With r²SCAN molecular dynamics, we obtain for a PKA on the C sublattice of SiC (silicon carbide) (space group P63mc) (4H stacking, 192-atom box at 0 K, recoil from one of the crystallographically distinct sites, bound to 4 silicon atoms, knock-on direction tilted about 3° from [000-1] and 3° from aiming at a bonded neighbour, with the Si atom 1.9 Å ahead lying 0.1 Å off the recoil line) a farthest excursion of the struck atom (after a recoil of 35.7 eV) of 1.59 Å, a farthest excursion of the struck atom (after a recoil of 42.8 eV) of 1.66 Å, a farthest excursion of the struck atom (after a recoil of 51.4 eV) of 1.75 Å, a farthest excursion of the struck atom (after a recoil of 61.6 eV) of 1.87 Å, a farthest excursion of the struck atom (after a recoil of 74 eV) of 3.01 Å and a farthest excursion of the struck atom (after a recoil of 88.7 eV) of 3.49 Å.